Calculated properties

When Mn2Fe3Ga4 (P-3m1) (at 12 GPa) is calculated with PBEsol, the mean atomic volume is 11.3 A^3/atom.
We ran SevenNet-l3i5 (machine-learned potential) on B6P2AsSb3 (#156) and found that its shear modulus (VRH average) is 65.94 GPa, its Hill-averaged Young's modulus is 167.4 GPa, its elastic tensor component C11 is 204.0 GPa, its elastic tensor component C12 is 78.56 GPa, its elastic tensor component C13 is 68.13 GPa and its elastic tensor component C33 is 254.3 GPa.
We ran HSE06+D3 on C6H16Al2Cl4N2 (#2) and found that its theoretical E_gap is 7.00 eV.
When C18H8N4O2 (#12) (under 4 GPa) is calculated with optB86b-vdW, the harmonic average of the effective mass of holes over crystal directions is 1.640 mₑ.
When Pd6CuIn2 (#12) is calculated with PBEsol, the DOS near E_F (about ±0.2 eV) is 0.403 states/eV per atom.
When C6H12N2PdS4 (P-1) (-3% biaxial strain in the (100) plane) is calculated with rVV10, the harmonic average of the effective mass of holes over crystal directions is 2.390 mₑ, the strain energy E_s is 0.948 meV per atom and the average in-plane normal stress (+ tensile, − compressive) is -0.425 GPa.
We ran LDA on PbBeZn2S4 (#156) and found that its theoretical E_gap is 0.29 eV.
We ran rVV10 on C8H4Cr2Te8P2 (#64) and found that its formation energy per atom is 0.47 eV per atom.
We ran DD-RSH-CAM on CO2-III (Cmce) and found that its theoretical smallest valence-to-conduction band gap at the same k-point is 12.80 eV.
When RuCo2CuNiAl5 (#38) is calculated with r2SCAN, the formation energy per atom is -0.55 eV per atom.
We ran PBEsol on ZnMn2SnO6 (#146) (ferromagnetic) and found that its net spin moment is 0.80 μB/atom.
When Mg2Zn4S5Te (#143) is calculated with PET-OMAD-S (machine-learned potential), the B_0 is 62 GPa.
We ran PBEsol on Ir2SnPb7 (Cm) (+1.5% biaxial strain in the (001) plane) and found that its DOS near E_F (about ±0.2 eV) is 0.466 states/eV per atom, its strain energy E_s is 4.953 meV per atom and its average in-plane normal stress (+ tensile, − compressive) is 1.999 GPa.
When AuBiAs (P213) is calculated with HSE06, the theoretical E_gap is 0.00 eV.
We ran SCAN+rVV10 on Sc5AgS8 (#216) (-0.5% biaxial strain parallel to (111)) and found that its theoretical smallest valence-to-conduction band gap at the same k-point is 1.710 eV.
When PdSnF6 (#166) is calculated with vdW-DF3-opt2, the mean atomic volume is 13.2 A^3/atom.
We ran r2SCAN on Li2TlAsS4 (#121) (+0.5% biaxial strain parallel to (100)) (remark: doubtful) and found that its harmonic average of the effective mass of holes over crystal directions is 0.740 mₑ.
When RhCo7 (#225) (+4.5% biaxial strain parallel to (001)) is calculated with r2SCAN, the DOS near E_F (about ±0.2 eV) is 0.785 states/eV per atom, the spin polarisation of the electronic states near the Fermi level is -67.70 % and the maximum spin magnetic moment on a single atom is 2.033 μB.
When MnRhAs (#189) (collinear up-up-down state) is calculated with PBEsol+SOC, the net spin moment is 0.33 μB/atom.
When Fe7Co (#225) is calculated with r2SCAN (remark: doubtful: the average over energy may be far from the value at the Fermi level itself, and can even change the other way), the DOS near E_F (about ±0.2 eV) is 0.863 states/eV per atom.
We ran r2SCAN on Cd4MgSTe4 (R3m) and found that its formation energy per atom is -0.69 eV per atom.
When Ga13P2 (#166) is calculated with r2SCAN, the theoretical density is 4.694 g cm⁻³, the mean nearest-neighbour (NN) spacing is 2.362 Å, the lattice constant a is 8.089 Å, the lattice parameter c is 18.14 Å and the avg. 1NN shell distance (Ga site) is 2.578 Å.
We ran GFN1-xTB (tight binding) on ordered InP0.2As0.8 (#44) and found that its mean atomic volume is 27.8 A^3/atom.
When C6H18Si2Po (C2/c) is calculated with rVV10, the CBM effective mass is 0.47 mₑ.